Computed values

* polar orthorhombic HfO2 containing Zr on 25% of the cation sites in a planar arrangement, adjacent cation planes normal to the a axis being filled in turn, Hf24Zr8O64 periodic cell, no epitaxial constraint, relaxed lattice: DFT (PBEsol) (remark: not checked against measurements) mean optical permittivity 5.23
* ZrO2 in the tetragonal P42/nmc phase, coherent with the (001) plane of the polar phase at -3% biaxial strain, in its own most stable orientation: DFT-LDA (remark: not checked against measurements) mean optical permittivity 5.59
* P42/nmc tetragonal HfO2, Mg on 3.12% of cation sites, compensating O vacancies on 1.56% of O sites, coherent with the (001) plane of the polar phase at -1% biaxial strain, in its own most stable orientation, one SQS supercell (Hf31MgO63): DFT-LDA (remark: not checked against measurements; the tetragonal cell is distorted, and is tetragonal only on average) mean optical permittivity 5.09
* Zn-doped polar orthorhombic HfO2 (Pca2₁) with Zn on 9.38% of cation sites and charge-compensating vacancies on 4.69% of O sites, cell and ions relaxed to zero stress, single Hf29Zn3O61 SQS cell: HSE06 hybrid DFT (remark: not checked against measurements) mean optical permittivity 4.32
* Mg-doped polar orthorhombic ZrO2 (Pca2₁) with Mg on 6.25% of cation sites and charge-compensating vacancies on 3.12% of O sites, cell and ions relaxed to zero stress, single Zr30Mg2O62 SQS cell: DFT (PBEsol) (remark: not checked against measurements) mean optical permittivity 5.32
* zirconium-doped HfO2 in the monoclinic P21/c structure (75% of cation sites, layer-by-layer filling of adjoining cation planes perpendicular to the ferroelectric phase's a axis), Zr24Hf8O64 periodic cell, no epitaxial constraint, relaxed lattice: r²SCAN+rVV10 (remark: not checked against measurements) mean optical permittivity 4.82
* Gd,F-codoped polar orthorhombic Hf0.5Zr0.5O2 (Pca2₁) with Gd on 6.25% of cation sites and F on 3.12% of anion sites, cell and ions relaxed to zero stress, single Hf15Zr15Gd2O62F2 SQS cell: r2SCAN meta-GGA (remark: not checked against measurements) mean optical permittivity 4.77
* P42/nmc tetragonal HfO2, Dy on 12.5% of cation sites, compensating O vacancies on 3.12% of O sites, cell and ions relaxed to zero stress, single Hf28Dy4O62 SQS cell: r²SCAN+rVV10 (remark: not checked against measurements; the tetragonal cell is distorted, and is tetragonal only on average; the cell is held, and may deform if free) mean optical permittivity 4.65
* 12.5 cat.% Al + 6.25 cat.% Ti co-doped tetragonal ZrO2 (P42/nmc) with compensating O vacancies on 3.12% of O sites, cell and ions relaxed to zero stress, single Zr26Al4Ti2O62 SQS cell: r2SCAN meta-GGA (remark: not checked against measurements; the tetragonal cell is distorted, and is tetragonal only on average) mean optical permittivity 4.77
* P42/nmc tetragonal ZrO2, La on 6.25% of cation sites, compensating O vacancies on 1.56% of O sites, coherent with the (111) plane of the polar phase at +2% biaxial strain, in its own most stable orientation, one SQS supercell (Zr30La2O63): DFT-LDA (remark: not checked against measurements; the tetragonal cell is distorted, and is tetragonal only on average) mean optical permittivity 5.46
* P42/nmc tetragonal ZrO2, Cr on 18.8% of cation sites, compensating O vacancies on 4.69% of O sites, cell and ions relaxed to zero stress, single Zr26Cr6O61 SQS cell: DFT (PBEsol) (remark: not checked against measurements; the tetragonal cell is distorted, and is tetragonal only on average) mean optical permittivity 5.97
* Hf0.5Zr0.5O2 in the polar orthorhombic Pca2_1 structure with Gd replacing 6.25% and Ce replacing 3.12% of the cations, charge-balanced by vacancies on 1.56% of the O sites, cell and ions relaxed to zero stress, single Zr15Hf14Gd2CeO63 SQS cell: r2SCAN meta-GGA (remark: not checked against measurements) mean optical permittivity 4.89
* Ce-substituted ZrO2 with the tetragonal P42/nmc structure and an Ce cation fraction of 6.25%, coherent with the (111) plane of the polar phase at -2% biaxial strain, in its own most stable orientation, one SQS supercell (Zr30Ce2O64): r²SCAN+rVV10 (remark: not checked against measurements) mean optical permittivity 5.22
* La-doped polar orthorhombic ZrO2 (Pca2₁) with La on 6.25% of cation sites and charge-compensating vacancies on 1.56% of O sites, cell and ions relaxed to zero stress, single Zr30La2O63 SQS cell: HSE06 hybrid DFT (remark: not checked against measurements) mean optical permittivity 4.64
* Mn-doped polar orthorhombic Hf0.5Zr0.5O2 (Pca2₁) with Mn on 6.25% of cation sites and charge-compensating vacancies on 3.12% of O sites, cell and ions relaxed to zero stress, single Hf15Zr15Mn2O62 SQS cell: DFT (PBEsol) (remark: not checked against measurements) mean optical permittivity 5.34
* cation-codoped polar orthorhombic Hf0.5Zr0.5O2 containing Sc (3.12% of cation sites) and P (3.12% of cation sites), cell and ions relaxed to zero stress, single Hf15Zr15ScPO64 SQS cell: DFT-LDA (remark: not checked against measurements) mean optical permittivity 5.25
* P42/nmc tetragonal ZrO2, Ca on 3.12% of cation sites, compensating O vacancies on 1.56% of O sites, coherent with the (111) plane of the polar phase at +2% biaxial strain, in its own most stable orientation, one SQS supercell (Zr31CaO63): r²SCAN+rVV10 (remark: not checked against measurements; the tetragonal cell is distorted, and is tetragonal only on average) mean optical permittivity 4.99
* monoclinic (P21/c) HfO2 with Si on 3.12% of the cation sites and Sn on 3.12% of the cation sites, stress-free, one quasi-random Hf30SiSnO64 cell: r2SCAN meta-GGA (remark: not checked against measurements) mean optical permittivity 4.50
* tetragonal ZrO2 (P42/nmc) whose O sites are 1.56% vacant, uncompensated, pseudomorphic to the polar phase's (001) plane biaxially strained by -2%, adopting its own minimum-energy orientation, Zr32O63 cell: DFT (PBEsol) (remark: not checked against measurements) mean optical permittivity 5.86
* Yb-doped m-ZrO2 (P21/c), 6.25 cat% Yb, with 1.56% compensating O vacancies, cell and ions relaxed to zero stress, single Zr30Yb2O63 SQS cell: DFT-LDA (remark: not checked against measurements) mean optical permittivity 5.21
* lanthanum and aluminum co-doped monoclinic ZrO2 (P21/c) on 6.25% and 6.25% of cation sites respectively, with 3.12% of O sites vacant for charge compensation, cell and ions relaxed to zero stress, single Zr28La2Al2O62 SQS cell: r2SCAN meta-GGA (remark: not checked against measurements) mean optical permittivity 4.71
* Ba-doped polar orthorhombic Hf0.25Zr0.75O2 (Pca2₁) with Ba on 6.25% of cation sites and charge-compensating vacancies on 3.12% of O sites, cell and ions relaxed to zero stress, single Zr23Hf7Ba2O62 SQS cell: HSE06 hybrid DFT (remark: not checked against measurements) mean optical permittivity 4.55
* cation-codoped polar orthorhombic Hf0.5Zr0.5O2 containing Lu (12.5% of cation sites) and Ta (12.5% of cation sites), cell and ions relaxed to zero stress, single Hf12Zr12Lu4Ta4O64 SQS cell: HSE06 hybrid DFT (remark: not checked against measurements) mean optical permittivity 4.56
* Te-doped polar orthorhombic ZrO2 (Pca2₁) with Te on 6.25% of cation sites, cell and ions relaxed to zero stress, single Zr30Te2O64 SQS cell: HSE06 hybrid DFT (remark: not checked against measurements) mean optical permittivity 4.79
* tetragonal (P42/nmc) ZrO2 with Sb on 6.25% of the cation sites and compensating vacancies on 1.56% of the O sites, stress-free, one quasi-random Zr30Sb2O63 cell: r2SCAN meta-GGA (remark: not checked against measurements; the tetragonal cell is distorted, and is tetragonal only on average) mean optical permittivity 5.14
* tetragonal (P42/nmc) Hf0.5Zr0.5O2 with Si on 6.25% of the cation sites, stress-free, one quasi-random Hf15Zr15Si2O64 cell: HSE06 hybrid DFT (remark: not checked against measurements; the tetragonal cell is distorted, and is tetragonal only on average; the cell is held, and may deform if free) mean optical permittivity 4.49
* tetragonal (P42/nmc) ZrO2 with Y on 12.5% of the cation sites and compensating vacancies on 3.12% of the O sites, with the dopants clustered on neighbouring sites, Zr28Y4O62 periodic cell, no epitaxial constraint, relaxed lattice: DFT (PBEsol) mean optical permittivity 5.40
* Ge-doped monoclinic ZrO2 (space group P21/c), 6.25% of cation sites, with the dopants filling adjacent cation planes one after another normal to the b axis of the polar phase, Zr30Ge2O64 periodic cell, no epitaxial constraint, relaxed lattice: DFT (PBEsol) (remark: not checked against measurements) mean optical permittivity 5.25
* t-phase ZrO2 (P42/nmc) doped with 12.5% Y (cation-site basis) and 6.25% F (anion-site basis), cell and ions relaxed to zero stress, single Zr28Y4O60F4 SQS cell: DFT-LDA (remark: not checked against measurements) mean optical permittivity 5.28
* HfO2 (tetragonal, P42/nmc) with [Zr] = 50% of cation sites and the dopants filling consecutive cation planes normal to the FE-phase a axis one by one, Hf16Zr16O64 periodic cell, no epitaxial constraint, relaxed lattice: HSE06 hybrid DFT (remark: not checked against measurements) mean optical permittivity 4.60
* Gd-doped polar orthorhombic ZrO2 (Pca2₁) with Gd on 6.25% of cation sites and charge-compensating vacancies on 1.56% of O sites, cell and ions relaxed to zero stress, single Zr30Gd2O63 SQS cell: DFT-LDA (remark: not checked against measurements) mean optical permittivity 5.41
* tetragonal (P42/nmc) ZrO2 with Sc on 6.25% of the cation sites and compensating vacancies on 1.56% of the O sites, clamped to the polar phase's (111) plane at +3% biaxial strain, in its own lowest orientation, one quasi-random Zr30Sc2O63 cell: DFT (PBEsol) (remark: not checked against measurements; the tetragonal cell is distorted, and is tetragonal only on average) mean optical permittivity 5.39